Computed values

* Zr3CN (R3m, #160): GGA-PBEsol cell parameter a 3.286 Å, c 23.60 Å, calculated density 6.764 g/cc, average nearest-neighbor distance ⟨dNN⟩ 2.261 Å